Computed values

With DFT (r2SCAN), we obtain for a Ga atom (neighbours O at 1.82, 1.83 and 1.86 Å; nearest metal Ga at 3.03 Å; 1.84 Å from the defect) with the most spin in its sphere at an O vacancy (charge +1; the missing O was bonded to 3 Ga; nearest metals Ga at 1.7 Å, Ga at 1.8 Å, Ga at 1.9 Å, Zn at 3.5 Å and Zn at 3.5 Å) in amorphous indium gallium zinc oxide with an atomic ratio of In:Ga:Zn = 1:3:2 (remark: a learned potential made the glass; this form is never the stable one in HSE06) a net s spin on the atom (in its PAW sphere) of 0.055 electrons, a net p spin on the atom (in its PAW sphere) of 0.088 electrons and a net d spin on the atom (in its PAW sphere) of 0.010 electrons.
Calculations on an In atom (neighbours O at 2.03, 2.07, 2.17, 2.18 and 2.23 Å; nearest metal Ga at 2.94 Å; 2.26 Å from the defect) at an O vacancy (charge +1; the missing O was bonded to 3 In and 1 Ga; nearest metals Ga at 1.8 Å, In at 2.3 Å, In at 2.5 Å, In at 2.7 Å and Ga at 3.3 Å) in InGaZnO₄ (amorphous, low density, 5.53 g/cm³) with DFT (r2SCAN) (remark: a learned potential made the glass; this form is never the stable one in HSE06) yield a net s spin on the atom (in its PAW sphere) of 0.000 electrons, a net p spin on the atom (in its PAW sphere) of 0.002 electrons and a net d spin on the atom (in its PAW sphere) of 0.004 electrons.
With HSE06 on r2SCAN geometries, we obtain for an O atom (neighbours Ga at 1.86 Å (which has 5 O), Ga at 1.89 Å (3 O), Ga at 1.93 Å (5 O); 3.71 Å from the defect) at an O vacancy holding two H (charge +1; as one H on metal and a hydroxyl; the missing O was bonded to 3 Ga; nearest metals Ga at 2.0 Å, Ga at 2.2 Å, Ga at 2.6 Å, Ga at 2.7 Å and Ga at 2.9 Å) in amorphous Ga2O3 (remark: a learned potential made the glass; this form is never the stable one in HSE06) a net s spin on the atom (in its PAW sphere) of 0.009 electrons and a net p spin on the atom (in its PAW sphere) of 0.046 electrons.
With LAK on r2SCAN geometries, we obtain for a Zn atom (neighbours O at 1.95, 1.96, 1.96 and 2.13 Å; nearest metal Ga at 2.88 Å; 3.63 Å from the defect) at an O vacancy (charge +1; the missing O was bonded to 1 In, 2 Ga and 1 Zn; nearest metals Ga at 1.7 Å, Zn at 1.9 Å, In at 2.5 Å, Ga at 2.7 Å and Ga at 3.0 Å) in amorphous In-Ga-Zn oxide (In:Ga:Zn = 1:3:6) (remark: a learned potential made the glass; it may ionize in a larger cell; this form is never the stable one in HSE06) a net s spin on the atom (in its PAW sphere) of 0.007 electrons, a net p spin on the atom (in its PAW sphere) of 0.003 electrons and a net d spin on the atom (in its PAW sphere) of 0.001 electrons.
Calculations on a Ga atom (neighbours O at 1.82, 1.82, 1.85 and 1.90 Å; nearest metal Zn at 3.07 Å; 4.17 Å from the defect) at an O vacancy holding two H (charge +1; as H2; the missing O was bonded to 2 Ga and 2 Zn; nearest metals Ga at 1.9 Å, Zn at 2.4 Å, Zn at 3.0 Å, Zn at 3.0 Å and Ga at 3.1 Å) in amorphous Ga-Zn oxide (Ga:Zn = 1:1) with LAK on r2SCAN geometries (remark: a learned potential made the glass; this form is never the stable one in HSE06) yield a net s spin on the atom (in its PAW sphere) of 0.003 electrons, a net p spin on the atom (in its PAW sphere) of 0.002 electrons and a net d spin on the atom (in its PAW sphere) of 0.001 electrons.
Calculations on a Ga atom (neighbours O at 1.83, 1.83, 1.88 and 1.89 Å; nearest metal In at 2.99 Å; 4.7 Å from the defect) at an O vacancy (charge +1; the missing O was bonded to 1 In and 2 Ga; nearest metals Ga at 1.7 Å, In at 2.7 Å, Ga at 2.9 Å, Ga at 3.0 Å and Zn at 3.1 Å) in amorphous In-Ga-Zn oxide (In:Ga:Zn = 1:2:1) with HSE06 on r2SCAN geometries (remark: a learned potential made the glass; this form is never the stable one in HSE06) yield a net s spin on the atom (in its PAW sphere) of 0.003 electrons, a net p spin on the atom (in its PAW sphere) of 0.003 electrons and a net d spin on the atom (in its PAW sphere) of 0.001 electrons.
With DFT (r2SCAN), we obtain for an H atom (neighbours In at 2.01 Å (which has 5 O), In at 2.18 Å (5 O); nearest O at 1.86 and 2.15 Å) with the most spin in its sphere at interstitial H (charge 0; as H on metal; nearest metals In at 2.0 Å, In at 2.2 Å, Ga at 2.3 Å, In at 2.5 Å and In at 3.3 Å) in amorphous indium gallium zinc oxide with an atomic ratio of In:Ga:Zn = 4:2:3 (remark: a learned potential made the glass; this form is never the stable one in HSE06) a net s spin on the atom (in its PAW sphere) of 0.239 electrons.
Calculations on a Ga atom (neighbours O at 1.84, 1.88 and 1.88 Å; nearest metal Ga at 2.80 Å; 1.82 Å from the defect) with the most spin in its sphere at an O vacancy (charge +1; the missing O was bonded to 1 In and 2 Ga; nearest metals Ga at 1.8 Å, Ga at 2.0 Å, In at 2.1 Å, Ga at 3.6 Å and Ga at 3.6 Å) in amorphous InGaO_x (In/Ga = 1/5) with HSE06 on r2SCAN geometries (remark: a learned potential made the glass; this form is never the stable one in HSE06) yield a net s spin on the atom (in its PAW sphere) of 0.096 electrons, a net p spin on the atom (in its PAW sphere) of 0.100 electrons and a net d spin on the atom (in its PAW sphere) of 0.008 electrons.
With LAK on r2SCAN geometries, we obtain for an O atom (neighbours Ga at 1.83 Å (which has 4 O), Zn at 1.91 Å (4 O), Ga at 1.91 Å (4 O); 2.11 Å from the defect) at an O vacancy (charge +1; the missing O was bonded to 2 Ga and 1 Zn; nearest metals Ga at 1.6 Å, Ga at 1.7 Å, Zn at 2.2 Å, Ga at 2.9 Å and Ga at 3.2 Å) in amorphous GaZnO_x (Ga/Zn = 5/1) (remark: a learned potential made the glass; this form is never the stable one in HSE06) a net s spin on the atom (in its PAW sphere) of 0.010 electrons and a net p spin on the atom (in its PAW sphere) of 0.044 electrons.